## hcp Ru (11-21)[1-100] symmetric tilt grain boundary containing Ni, 1 solute atom per 0.84 nm²
r2SCAN results
remark: this method missed its lab check
E_seg,min (from a bulk Ru substitutional site, negative if bound): -0.41 eV